Calculated properties

AcSCl (No. 216), (110) slab, film thickness 17.2 Å / r²SCAN+rVV10 / surface energy per unit area: 0.63 J m⁻²
Zr2Ta3Ir (P63/mmc), (10-10) surface, 14.3 Å film / TASK / workfunction: 3.36 eV
U2Co2Sn (No. 127), (100) slab, film thickness 7.2 Å / PBEsol+SOC / electronic density of states near the Fermi level (within about 0.2 eV): 2.006 states/eV per atom / largest atomic spin magnetic moment: 1.930 Bohr magnetons / highest atom-resolved orbital moment m_L in absolute value: 2.148 Bohr magnetons
Co2Ag5Al (P4mm) / DFT-r2SCAN / net magnetization: 0.36 μB per atom
Ba3As2O2Se6 (No. 164) / DFT-HSE06 / mean atomic volume: 29.3 A^3/atom
LaYCu2Si2 (P-3m1), (11-20) surface, 4.1 Å film / DFT-PBEsol (remark: doubtful: the cells may differ in a second way, such as a distortion that only some of them made, so their differences needn't come from the stated change) / surface energy per unit area: 1.47 J m⁻²
AlNbC2 (No. 166), (11-20) slab, film thickness 7.8 Å / DFT-PBEsol / surface energy per unit area: 3.00 J m⁻²
GeSi3C (No. 8) / GFN1-xTB (tight binding) / electronic density of states near the Fermi level (within about 0.4 eV): 0.117 states/eV per atom
SrRh2B2 (No. 70), (010) slab, film thickness 7.0 Å / DFT-PBEsol / electronic density of states near the Fermi level (within about 0.2 eV): 0.414 states/eV per atom
K2Pd2CoS4 (No. 69), (110) slab, film thickness 5.3 Å / MACE-MPA-0 (machine-learned potential) / surface energy per unit area: 0.62 J m⁻²
WC-type ZrSe (P-6m2), (11-20) surface, 10.6 Å film / DFT-r2SCAN / surface energy per unit area: 1.53 J m⁻²
InAlBP3 (No. 156), (11-20) slab, film thickness 7.4 Å / rMS-RPBEl / electron affinity (EA): 4.16 eV